Computed values

beta-GaAlO3 [C2/m], neutral O vacancy (next to 2 Al and 1 Ga), 30-atom cell / DFT-PBE / mean outward displacement of first-shell atoms from the defect site -0.115 Å / maximum change in position of a host atom 0.151 Å
Pb2TiRuO6 [I4/m, No. 87], F_O center (site 1 of 2), 16.7% F / PBEsol+U / density of electronic states g(E) within roughly 0.4 eV on either side of the Fermi level 0.367 states/eV per atom / spin polarization P close to the Fermi level -46.18 % / net spin magnetization integrated over the cell 0.974 μ_B / maximum local spin moment 0.549 μ_B
CdZnO2 [P3m1, No. 156] / MACE-MPA-0 (machine-learned potential) / formation energy per atom -1.31 eV atom⁻¹
hexagonal K3Sb / DFT-PBEsol / unit-cell parameter a 6.021 Å / unit-cell parameter c 10.69 Å / mass per unit volume 2.367 g cm⁻³ / average nearest-neighbor distance 3.510 Å / shortest interatomic contact 3.476 Å [measured: a = 6.03, c = 10.69 Å (α), density = 2.35 g/cm³ (hexagonal, calculated from crystal structure)]
α-GeSe [Pnma] / GLLB-SC / electron band mass 0.25 m_e
GeSiO4 [Cmmm], (010) surface, 15.3 Å film / DFT-PBE / ionisation energy 7.83 eV
Al2CS [R3m], (11-20) surface, 3.5 Å film / DFT-PBE / calculated band-gap energy 1.85 eV
YTi2Ga4 [I4/mmm, No. 139], V_Ga^{0} center, 28-atom cell, from the pure elements / PET-OMAD-S (machine-learned potential) / formation enthalpy 2.14 eV
HgTe [I-4m2, No. 119], (100)-oriented surface, 11.8 Å film / DFT-PBE / density of electronic states g(E) within roughly 0.2 eV on either side of the Fermi level 0.324 states/eV per atom
rammelsbergite (NiAs2) [Pnnm, No. 58], (010)-oriented surface, 14.4 Å film / DFT-PBE / electron work function 4.84 eV
Hf4SSe6Te [Pm, No. 6] / PBE+D3(BJ) / unit-cell parameter a 6.425 Å / b-axis length 3.715 Å / unit-cell parameter c 12.32 Å
Y3SeS2 [Immm, No. 71] / DFT (r2SCAN) / density of electronic states g(E) within roughly 0.4 eV on either side of the Fermi level 0.420 states/eV per atom
Ta3CoW2Mo3 [R3] / BLYP / net magnetic moment μ 0.17 μB per atom
CsCNS [Pnma, No. 62], Ga_C center, 1 in 8 / DFT-PBE / net spin magnetization integrated over the cell 1 μ_B / maximum local spin moment 0.544 μ_B
InAl3N2P2 [Pm, No. 6] / DFT-PBE / unit-cell parameter a 5.907 Å / b-axis length 3.584 Å / unit-cell parameter c 6.284 Å / mass per unit volume 3.567 g cm⁻³ / average nearest-neighbor distance 2.049 Å / β (conventional cell) 90.14 degrees
Ge2STe [Cm, No. 8], (010)-oriented surface, 8.1 Å film / hybrid DFT (HSE06) / calculated minimum direct band gap 1.621 eV
AlBN2 [P3m1, No. 156], Ge_Al center, 1 in 9 / DFT (LDA) (remark: doubtful: it includes the strain energy of another functional's geometry) / substitutional energy 5.02 eV
zinc-blende GaAs [F-43m], (110) surface, 6.0 Å film / RPBE (remark: doubtful: it includes the strain energy of another functional's geometry) / surface energy γ 0.47 J/m² [measured: surface energy = 0.76 J/m² ((110) face, fracture surface energy)]
Si, O_i^{0} center, 32-atom cell, from the pure elements / MACE-MPA-0 (machine-learned potential) / formation enthalpy -2.38 eV
rock-salt CsCl, (110)-oriented surface, 7.3 Å film / PET-OMat-S (machine-learned potential) / surface energy γ 0.18 J/m²
Cd2HF3 [Pn-3m, No. 224] / DFT-PBE / direction-averaged hole mass m_h (harmonic mean) 0.829 m_e
Cd2Be2S3Te [P3m1, No. 156], (11-20)-oriented surface, 9.8 Å film / DFT-PBE / ionisation energy 5.13 eV
Fe3Ni2 [R-3m, No. 166], (0001)-oriented surface, 4.1 Å film / DFT (LDA) / net magnetic moment μ 1.97 μB per atom
HfTiSi2 [P21/m, No. 11], (010)-oriented surface, 7.4 Å film / DFT-PBEsol / electron work function 3.83 eV